PBE gives ScIn₂Al₂GaN₆ (Cm, No. 8) a longitudinal wave velocity of the polycrystalline aggregate of 6.924 km/s, a vt (polycrystal) of 3.670 km/s and a θD from elastic constants of 517.2 K.
PBEsol predicts that Al₂InGaAs₂Sb₂ (Pmm2, No. 25) has a longitudinal wave velocity of the polycrystalline aggregate of 4.502 km/s, a vt (polycrystal) of 2.513 km/s and a θD from elastic constants of 277.3 K.
revPBE+D3 gives zinc-blende boron phosphide (F-43m, No. 216) a longitudinal wave velocity of the polycrystalline aggregate of 11.36 km/s, a vt (polycrystal) of 7.444 km/s and a θD from elastic constants of 1071 K. Measurements on BP (F-43m) find a Debye temperature of 1025 K (zincblende).
PET-OMat-S (machine-learned potential) gives AlIn₃Ga₂As₆ (P1, No. 1) a longitudinal wave velocity of the polycrystalline aggregate of 4.312 km/s, a vt (polycrystal) of 2.434 km/s and a θD from elastic constants of 270.3 K.
PBEsol gives HfZr3N4 (Pm-3m) a longitudinal wave velocity of the polycrystalline aggregate of 7.396 km/s, a vt (polycrystal) of 4.269 km/s and a θD from elastic constants of 621.7 K.
PET-OMat-S+D3(BJ) (machine-learned potential) predicts that In4AsSb2P (Pm) has a longitudinal wave velocity of the polycrystalline aggregate of 3.734 km/s, a vt (polycrystal) of 1.933 km/s and a θD from elastic constants of 205.1 K.
PBEsol gives K₂NaN₉ (C2/m, No. 12) a longitudinal wave velocity of the polycrystalline aggregate of 3.910 km/s, a vt (polycrystal) of 1.664 km/s and a θD from elastic constants of 213.5 K.
MACE-MPA-0 (machine-learned potential) predicts that Ag₄SO (P-43m, No. 215) has a longitudinal wave velocity of the polycrystalline aggregate of 3.221 km/s, a vt (polycrystal) of 0.939 km/s and a θD from elastic constants of 112.9 K.
GFN1-xTB (tight binding) predicts that AlIn3Ga2N6 (P1) has a longitudinal wave velocity of the polycrystalline aggregate of 4.960 km/s, a vt (polycrystal) of 2.591 km/s and a θD from elastic constants of 351.6 K.
r²SCAN gives RuGe (Pm-3m) a longitudinal wave velocity of the polycrystalline aggregate of 5.607 km/s, a vt (polycrystal) of 2.676 km/s and a θD from elastic constants of 375.0 K.
PET-MAD-S 1.6 (machine-learned potential) predicts that B2 AlRu (Pm-3m) has a longitudinal wave velocity of the polycrystalline aggregate of 6.546 km/s, a vt (polycrystal) of 3.666 km/s and a θD from elastic constants of 513.5 K.
PBE predicts that rock-salt scandium nitride has a longitudinal wave velocity of the polycrystalline aggregate of 9.759 km/s, a vt (polycrystal) of 6.037 km/s and a θD from elastic constants of 879.0 K. In the lab, it shows a Debye temperature of 721 K.